Si incorporated on the Hf sublattice (Si$_\text{Hf}$) in monoclinic ordered Hf$_{0.5}$Zr$_{0.5}$O$_2$ (Pc, no. 7) (polar orthorhombic phase, Hf and Zr in alternate (001) planes, charge -1, spin 1/2, about C1 symmetry, nucleus: Hf with 7 O at 2.11 to 2.26 Å, 3.28 Å from the atom with the most spin) was studied in DD-PBE0 on HSE06 geometries (remark: the isotropic part lacks core polarization), where its isotropic component of the ¹⁷⁷Hf hyperfine tensor equals 10.8 MHz and its dipolar ¹⁷⁷Hf hyperfine coupling constant T (A∥ = a$_{iso}$ + 2T) equals 0.85 MHz.
The complex formed by an O vacancy defect and In incorporated on the Hf sublattice (v$_\text{O}$–In$_\text{Hf}$) in monoclinic HfO$_2$ (charge +2, spin 1/2, on the O site with 3 Hf at a mean 2.08 Å, about C1 symmetry, nucleus: Hf with 7 O at 2.03 to 2.23 Å, 2.19 Å from the atom with the most spin) was studied in HSE06 (remark: the isotropic part lacks core polarization), where its isotropic component of the ¹⁷⁷Hf hyperfine tensor equals -13.5 MHz and its dipolar ¹⁷⁷Hf hyperfine coupling constant T (A∥ = a$_{iso}$ + 2T) equals 0.32 MHz.
Within DD-PBE0 on HSE06 geometries, a vacancy of Si in HfSiO4 (I41/amd) (charge -2, spin 1, about C2 symmetry, nucleus: Hf with 8 O at 1.98 to 2.42 Å, 2.13 Å from the atom with the most spin, mean of 2 alike) (remark: this charge is never the stable one; the isotropic part lacks core polarization) is found to have an isotropic component of the ¹⁷⁷Hf hyperfine tensor of -0.11 MHz and a dipolar ¹⁷⁷Hf hyperfine coupling constant T (A∥ = a$_{iso}$ + 2T) of 0.74 MHz.